Simulation summary

According to PBEsol, the fcc Rh(001)/Rh(001) interface with 6.9 × 10¹⁴ F atoms/cm² between the two sides (listed in order from bottom to top, close-packed rows aligned in plane) (remark: the same calculation in r2SCAN missed its lab check; an idealized interface) has a W_sep,min of 2.79 J/m^2.